Computed values

1. BiTaO4 in I41/amd: r2SCAN+rVV10 crystal density 8.07 g/cc, formation energy with respect to competing phases 202 meV/atom, cohesive energy per atom 5.99 eV atom⁻¹; vs experimental value: BiTaO4 (phase not stated): density 9.149 g/cm³ (from XRD lattice parameters)
2. scheelite-type SrZnF4: Boltzmann equation in r2SCAN wave-like tunneling fraction of the lattice thermal conductivity at 300 K calculated with r2SCAN 24.3 %, ratio of κL in the most conductive direction to that in the least conductive at 300 K (Boltzmann transport, r²SCAN) 1.14, minimum principal component of κph(300 K) from the BTE at the r²SCAN level 1.72 W/m·K, mean relative phonon linewidth at 300 K (r2SCAN) 5.4 %, average lattice thermal conductivity at 300 K from the Boltzmann transport equation with r2SCAN 1.88 W/m·K
3. LiGaPo2 in I-42d: r2SCAN+rVV10 heat of formation -0.48 eV atom⁻¹
4. La3AsO in Pm-3m: r2SCAN+rVV10 crystal density 7.11 g/cc, formation energy with respect to competing phases 251 meV/atom, cohesive energy per atom 5.45 eV atom⁻¹, density of states at the Fermi level 0.95 per eV per atom